Simulation summary

## the reactant complex of the gas-phase ligand exchange Ta((CH3)3CN)(N(CH3)2)3 + SiH2Cl2 → TaH((CH3)3CN)(N(CH3)2)2 + SiHCl2N(CH3)2, singlet
r²SCAN-D4//ωB97X-D3(BJ) results
remark: not checked against measurements
enthalpy change from the free reactants at 298 K: -32.7 kJ mol⁻¹

## reactant complex of the gas-phase abstraction Pt(MeCp)(CH3)3 + Br → Pt(MeCp)(CH2)(CH3)2 + HBr, total electron spin 1/2
ωB97M-V//ωB97X-D3(BJ) results
remark: not checked against measurements
enthalpy change from the free reactants at 298 K: -65.1 kJ mol⁻¹

## post-abstraction complex for In(CH₃)₃ + O → In(CH₂)(CH₃)₂ + OH (gas phase), spin multiplicity 3
ωB97M-V//ωB97X-D3(BJ) results
remark: not checked against measurements
enthalpy change from the free reactants at 298 K: -142.8 kJ mol⁻¹

## intermediate of the gas-phase protolysis Ru(Me-amd)2(CO)2 + HI → Ru(Me-amd)I(CO)2 + HMe-amd, singlet, whose only reacting bonds are the old Ru-N and the new H-N; HMe-amd: N,N'-dimethylacetamidine, Me-amd: N,N'-dimethylacetamidinate
r²SCAN-D4//ωB97X-D3(BJ) results
remark: not checked against measurements
enthalpy change from the free reactants at 298 K: -62.1 kJ mol⁻¹

## reactant complex (RC) for the ligand-exchange reaction ReCl₅ + SiH₂I₂ → ReCl₄I + SiH₂ClI in the gas phase, spin multiplicity 3
ωB97M-V//ωB97X-D3(BJ) (ωB97X-V for some structures) results
remark: not checked against measurements; strong spin-orbit coupling is left out
enthalpy change from the free reactants at 298 K: -12.7 kJ mol⁻¹

## product complex of the gas-phase reaction Al(CH3CH(CH3)O)(CH3)2 + Si(OH)3(Si(OH)3) → Al(CH3CH(CH3)O)(Si(OH)3)(CH3) + Si(OH)3(CH3), singlet; second reactant: a molecular model of an oxygen vacancy, which is an Si-Si bond; surface modeled: silica
PBE0-D3(BJ)//ωB97X-D3(BJ) results
remark: not checked against measurements
enthalpy change from the free reactants at 298 K: -146.6 kJ mol⁻¹

## reactant complex (RC) for the abstraction SiH₃N(CH₃)₂(g) + Br(g) → SiH₂N(CH₃)₂(g) + HBr(g), total electron spin 1/2
r²SCAN-D4//ωB97X-D3(BJ) results
remark: not checked against measurements
enthalpy change from the free reactants at 298 K: -79.7 kJ mol⁻¹

## reactant complex (RC) of the gas-phase abstraction reaction Hf(N(CH₃)₂)4 + CH₃ → Hf(CH₃NCH₂)(N(CH₃)₂)3 + CH₄, total electron spin 1/2
PBE0-D3(BJ)//ωB97X-D3(BJ) results
remark: not checked against measurements
enthalpy change from the free reactants at 298 K: -9.1 kJ mol⁻¹